First-principles data

With r2SCAN meta-GGA, we obtain for Li8N2Te (I4_1md, no. 109) a total magnetic moment per atom of 0.00 Bohr magnetons per atom. Calculations on I4PtTl6 (Im-3m, no. 229) with r²SCAN+rVV10 yield a total magnetic moment per atom of 0.00 Bohr magnetons per atom.